First-principles data

CH<sub>3</sub>NH* → CH<sub>2</sub>NH* + H* on Ir(111) / RPBE//rev-vdW-DF2 (remark: not checked against measurements) / reaction energy (each species adsorbed separately): -0.14 eV
clean Rh(111) surface, Ta atom (bonded to 5 N, and to 2 Rh of the surface) of intact adsorbed Ta(NMe2)5, coverage = 1.01/nm2 / PBEsol ΔSCF on r2SCAN+rVV10 geometries (remark: its lab check passed, but had no case like this; its calibration, in a metal, may not carry over; at best metastable, as a reacted form is lower; less sure for a transition metal in a compound) / core-level Ta 4f7/2 binding energy (from the Fermi level, calibrated to one measured line): 24.04 eV
bare InP(110) surface, etch step *InF + F2(g) → *InF-F + F (on 1 P) (F2 splitting its F-F bond; once the site has reacted with 1 F2), surface unit cell of 1.47 nm² / r2SCAN+rVV10 / zero-point correction to the adsorption energy before reaction: 0.02 eV / zero-point correction to the reaction energy (from the separated reactants to the product): 0.04 eV
gaseous SnCl⁻, triplet, anion of: tin monochloride / ωB97M-V//ωB97X-D3(BJ) (remark: the singlet is spin-contaminated, so the true gap is probably about twice this) / electronic energy of the singlet relative to the triplet: 0.18 eV
gas-phase protolysis Pt(CH3)2(cod) + HI → Pt(CH3)(cod)I + CH4, cod: 1,5-cyclooctadiene / transition-state theory with Eckart tunneling on PBE0-D3(BJ)//ωB97X-D3(BJ) (remark: the same calculation in ωB97M-V missed its lab check on rates) / log10 of the rate constant in cm³ molecule⁻¹ s⁻¹ (100 °C, high-pressure limit): -15.1 / log10 of the rate constant in cm³ molecule⁻¹ s⁻¹ (200 °C, high-pressure limit): -14.9 / log10 of the rate constant in cm³ molecule⁻¹ s⁻¹ (300 °C, high-pressure limit): -14.7 / log10 of the rate constant in cm³ molecule⁻¹ s⁻¹ (400 °C, high-pressure limit): -14.6
reaction cyclo[C(CH2CH3)CH2CHCHCHCH]* → PhEt* + H* on Ru(10-15), PhEt: ethylbenzene / optB88-vdW//rev-vdW-DF2 (remark: the same calculation in rev-vdW-DF2 missed its lab check) / activation barrier from the adsorbed reactant: 0.51 eV
tetragonal PdCu<sub>4</sub> in No. 84, DFT-r2SCAN optimised crystal structure / LAK / mean Fermi velocity: 8.51 ×10⁵ m/s
tetragonal Ti<sub>2</sub>CN in No. 141, H bound to the C vacancy, H-Ti coordination number 6, one N leaves its site to form the antisite N_C, incl. vacancy formation, μ_H from H<sub>2</sub>(g), μ_C from the pure element / r2SCAN+rVV10 on rescaled r2SCAN geometries (remark: not checked against measurements) / solution energy (without zero-point energy): 0.75 eV / solution energy (with zero-point energy from r2SCAN): 0.77 eV
D513 Ni2Al3(11-20) / 3 O atoms per nm² / D513 Ni2Al3(11-20) junction, layers listed bottom to top, close-packed directions aligned / DFT-r2SCAN (remark: this method missed its lab check; an idealized interface) / work of separation (at the weakest cut): 3.32 J/m²
the gas-phase dissociative ionization e⁻ + guan → (CH3)2NCNCH(CH3)2 + NiPr⁺ (rearranged) + 2 e⁻, parent molecule: the neutral radical of the N,N'-diisopropyl-2-dimethylamidoguanidinato ligand / ωB97M-V//ωB97X-D3(BJ) (remark: not checked against measurements) / thermochemical threshold energy at 0 K: 9.71 eV
Pd + Sb system (two neutral atoms in free space), ΔE = E<sub>pair</sub> − ΣE_atom, lowest electronic state identified / scalar-relativistic CCSD(T) (remark: not checked against measurements) / interaction energy (1.5 Å apart): 27.42 eV / interaction energy (1.6 Å apart): 16.60 eV / interaction energy (1.8 Å apart): 4.922 eV / interaction energy (2 Å apart): 0.267 eV / interaction energy (2.2 Å apart): -1.208 eV / interaction energy (2.4 Å apart): -1.647 eV
a free-standing (011) film of 3 cation layers cut from non-polar orthorhombic (Pbcn) ZrO2, indexed on a 5.0 × 5.6 × 5.2 Å cell, bare / LDA on r2SCAN+rVV10 geometries (remark: not checked against measurements; the Pbcn crystal isn't quite a minimum; the film left that phase as it relaxed, and what it became depends on the search) / excess energy per surface area (mean of both faces, relative to the crystal): 1.496 J/m² / energy relative to the bulk monoclinic (P21/c) phase: 1394.1 meV per cation / magnitude of the difference between its faces' vacuum levels: 0.00 eV